First-principles data

Within r2SCAN+rVV10, the 180° domain wall parallel to (21-30) in MgTe (wurtzite, P6_3mc) (an IDB* with a kink every 2½ cells, whose step moves those kinks, at -3% biaxial strain across the polar axis) (remark: this method missed its lab check) is found to have an excess thickness due to the domain wall of 10 pm.
the 180° domain wall on (11-20) in wurtzite BeO (the armchair inversion boundary, at +4% biaxial strain across the polar axis) was studied in r2SCAN+rVV10 (remark: this method missed its lab check), where its excess thickness due to the domain wall equals 3 pm.